Within HSE06, the neutral Ge vacancy (site 1 of 3) in ordered Si$_{0.5}$Ge$_{0.5}$ (P2$_{1}$/m, #11) (48 atoms per supercell) is found to have a calculated widest DOS gap near the Fermi level E$_{F}$ of 0.203 eV and a calculated occupied-unoccupied gap of 0.000 eV. In experiments on Si0.5Ge0.5 (alloy, amorphous), the optical gap is 1.45 eV (film, hydrogenated a-Si,Ge:H, about 50 at.% Ge, glow discharge, Tauc plot).
Within WC, a neutral As antisite on the P site in Al$_{3}$Ga$_{2}$PAs$_{4}$ (R3m, #160) (70 atoms per supercell) is found to have a calculated widest DOS gap near the Fermi level E$_{F}$ of 1.101 eV and a calculated occupied-unoccupied gap of 1.101 eV.
Cu on the Ag site in chalcopyrite InAgS$_{2}$ (I$\bar{4}$2d, #122) (1-in-8 replacement) was studied in HSE06, where its calculated widest DOS gap near the Fermi level E$_{F}$ equals 1.379 eV and its calculated occupied-unoccupied gap equals 1.379 eV. Experiment gives undoped InAgS2 (chalcopyrite, I-42d) a band gap of 1.87 eV (direct).
CrKCs$_{2}$Br$_{6}$ (Fm$\bar{3}$m, #225) was studied in PBEsol, where its calculated widest DOS gap near the Fermi level E$_{F}$ equals 1.464 eV and its calculated occupied-unoccupied gap equals 1.464 eV.
Nb substituting for Mg (3-fold site) in Mg3BN3 (P63/mmc) (1 in 24) was studied in PBE0 (remark: doubtful: the moment doesn't fit the electron count, so bands are partly filled on this k-mesh), where its calculated widest DOS gap near the Fermi level E$_{F}$ equals 1.421 eV, its calculated occupied-unoccupied gap equals 0.000 eV, its net spin magnetic moment per cell equals 2 μ_B and its highest spin magnetic moment among all atomic sites equals 0.938 μ_B.
Within DD-r2SCANH, Ca on the Na site in InNaK$_{2}$Br$_{4}$ (P2/m, #10) (1-in-4 replacement) is found to have a calculated widest DOS gap near the Fermi level E$_{F}$ of 3.973 eV, a calculated occupied-unoccupied gap of 0.000 eV, a net spin magnetic moment per cell of 1 μ_B and a highest spin magnetic moment among all atomic sites of 0.077 μ_B.
Nb on the Si site in cubic perovskite SrSiO$_{3}$ (1-in-8 replacement) was studied in DD-r2SCANH, where its calculated widest DOS gap near the Fermi level E$_{F}$ equals 2.769 eV, its net spin magnetic moment per cell equals 1 μ_B and its highest spin magnetic moment among all atomic sites equals 0.773 μ_B.
Al on the Ge site in CdGePAs (C2, #5) (1-in-10 replacement) was studied in HSE06, where its calculated widest DOS gap near the Fermi level E$_{F}$ equals 1.094 eV and its calculated occupied-unoccupied gap equals 0.000 eV.
A neutral Cu interstitial in CuI2O6 (P21/m) (36-atom cell) was studied in HSE06+D3(BJ) (remark: doubtful: the run may have ended in a false, metastable or unconverged electronic or spin state), where its calculated widest DOS gap near the Fermi level E$_{F}$ equals 1.440 eV, its calculated occupied-unoccupied gap equals 0.057 eV and its highest spin magnetic moment among all atomic sites equals 0.702 μ_B.
Within HSE06, a neutral native Ir interstitial in IrNiSr$_{3}$O$_{6}$ (R$\bar{3}$c, #167) (44 atoms per supercell) is found to have a calculated widest DOS gap near the Fermi level E$_{F}$ of 1.399 eV, a calculated occupied-unoccupied gap of 0.205 eV, a net spin magnetic moment per cell of 11 μ_B and a highest spin magnetic moment among all atomic sites of 1.728 μ_B.
A neutral native Rh interstitial in RhCdF$_{6}$ (R$\bar{3}$, #148) (32 atoms per supercell) was studied in HSE06, where its calculated widest DOS gap near the Fermi level E$_{F}$ equals 1.950 eV, its calculated occupied-unoccupied gap equals 1.454 eV, its net spin magnetic moment per cell equals 1 μ_B and its highest spin magnetic moment among all atomic sites equals 0.700 μ_B.
Sc on the Y site in YNaPO$_{4}$F (C2/m, #12) (1-in-4 replacement) was studied in HSE06, where its calculated widest DOS gap near the Fermi level E$_{F}$ equals 6.520 eV and its calculated occupied-unoccupied gap equals 6.520 eV.
Within HSE06, a neutral S vacancy (next to 3 La) in BaLa2S4 (Cmcm) (28-atom cell) (remark: doubtful: the moment doesn't fit the electron count, so bands are partly filled on this k-mesh) is found to have a calculated widest DOS gap near the Fermi level E$_{F}$ of 1.941 eV, a calculated occupied-unoccupied gap of 0.000 eV, a net spin magnetic moment per cell of 1 μ_B and a highest spin magnetic moment among all atomic sites of 0.052 μ_B.
Within DSH, the neutral Se vacancy (site 2 of 3) in ordered CdS$_{0.5}$Se$_{0.5}$ (Pm, #6) (24 atoms per supercell) is found to have a calculated widest DOS gap near the Fermi level E$_{F}$ of 2.268 eV and a calculated occupied-unoccupied gap of 2.268 eV.
Within HSE06, Sn on the As site (9-fold site) in Cu$_{2}$Rb$_{3}$CsAs$_{2}$ (Pm, #6) (25% Sn doping) is found to have a calculated widest DOS gap near the Fermi level E$_{F}$ of 0.646 eV, a calculated occupied-unoccupied gap of 0.646 eV, a net spin magnetic moment per cell of 1 μ_B and a highest spin magnetic moment among all atomic sites of 0.168 μ_B.
CoN$_{2}$O$_{2}$I (Pnma, #62) was studied in LDA, where its calculated widest DOS gap near the Fermi level E$_{F}$ equals 1.272 eV and its calculated occupied-unoccupied gap equals 1.272 eV.
Within LDA, Mg on the Na site in GaNaO$_{2}$ (I$\bar{4}$2d, #122) (1-in-8 replacement) is found to have a calculated widest DOS gap near the Fermi level E$_{F}$ of 2.520 eV and a calculated occupied-unoccupied gap of 0.000 eV.
Within rVV10, Se on the S site (site 1 of 8) in Zn$_{2}$CdBeS$_{4}$ (Cm, #8) (1-in-16 replacement) is found to have a calculated widest DOS gap near the Fermi level E$_{F}$ of 1.661 eV and a calculated occupied-unoccupied gap of 1.661 eV.
Within r2SCAN, the neutral Se vacancy (5-fold site) in ZrCa$_{6}$Se$_{8}$ (Fm$\bar{3}$m, #225) (30 atoms per supercell) is found to have a calculated widest DOS gap near the Fermi level E$_{F}$ of 1.340 eV and a calculated occupied-unoccupied gap of 0.000 eV.
Within BEEF-vdW, MgMoN2 (P63/mmc) is found to have a calculated widest DOS gap near the Fermi level E$_{F}$ of 0.773 eV and a calculated occupied-unoccupied gap of 0.773 eV.
Within DD-RSH-CAM, Sb on the Mn site in MnPbNa$_{2}$Cl$_{6}$ (R3, #146) (1-in-4 replacement) is found to have a calculated widest DOS gap near the Fermi level E$_{F}$ of 2.831 eV, a net spin magnetic moment per cell of 16 μ_B and a highest spin magnetic moment among all atomic sites of 4.681 μ_B.
RbLiSnF6 (P312) was studied in HSE06, where its calculated widest DOS gap near the Fermi level E$_{F}$ equals 8.009 eV and its calculated occupied-unoccupied gap equals 8.009 eV.
Within TASK, Cd on the Al site in AlLuO$_{3}$ (Imma, #74) (1-in-8 replacement) is found to have a calculated widest DOS gap near the Fermi level E$_{F}$ of 5.670 eV and a calculated occupied-unoccupied gap of 0.033 eV.
ZrGeO4 (I41/a) was studied in HSE06, where its calculated widest DOS gap near the Fermi level E$_{F}$ equals 5.801 eV and its calculated occupied-unoccupied gap equals 5.801 eV.
Lu2S2Te (Immm) was studied in DD-r2SCANH, where its calculated widest DOS gap near the Fermi level E$_{F}$ equals 2.821 eV and its calculated occupied-unoccupied gap equals 2.821 eV.
RbAuSe (Cmcm) was studied in HSE06, where its calculated widest DOS gap near the Fermi level E$_{F}$ equals 2.648 eV and its calculated occupied-unoccupied gap equals 2.648 eV.
A neutral V-on-Sr antisite in SrAlVO5 (C2/c) (32-atom cell) was studied in DD-RSH-CAM, where its calculated widest DOS gap near the Fermi level E$_{F}$ equals 4.334 eV, its calculated occupied-unoccupied gap equals 4.334 eV, its net spin magnetic moment per cell equals 3 μ_B and its highest spin magnetic moment among all atomic sites equals 2.384 μ_B.
The neutral O vacancy (site 3 of 3) in HfY$_{2}$MgO$_{6}$ (P2$_{1}$/c, #14) (40 atoms per supercell) was studied in r2SCAN, where its calculated widest DOS gap near the Fermi level E$_{F}$ equals 3.223 eV and its calculated occupied-unoccupied gap equals 1.921 eV.
Sn on the Ga site (site 3 of 4) in Ga$_{4}$InP$_{4}$As (Imm2, #44) (1-in-12 replacement) was studied in HSE06, where its calculated widest DOS gap near the Fermi level E$_{F}$ equals 1.476 eV and its calculated occupied-unoccupied gap equals 0.000 eV.
Sb on the Te site in TaK$_{3}$SeTe$_{3}$ (R3m, #160) (1-in-12 replacement) was studied in HISS, where its calculated widest DOS gap near the Fermi level E$_{F}$ equals 1.032 eV, its calculated occupied-unoccupied gap equals 0.858 eV, its net spin magnetic moment per cell equals 1 μ_B and its highest spin magnetic moment among all atomic sites equals 0.326 μ_B.
Na on the Mg site in MgBrAt (C2/m, #12) (1-in-12 replacement) was studied in DSH (remark: doubtful: the k-mesh, or the interpolation on it, may be too coarse), where its calculated widest DOS gap near the Fermi level E$_{F}$ equals 3.194 eV, its net spin magnetic moment per cell equals 1 μ_B and its highest spin magnetic moment among all atomic sites equals 0.283 μ_B.
Within HSE06, Bi substituting for Ge (site 1 of 2) in Ge (P43212) (1 in 48) is found to have a calculated widest DOS gap near the Fermi level E$_{F}$ of 0.777 eV and a calculated occupied-unoccupied gap of 0.000 eV.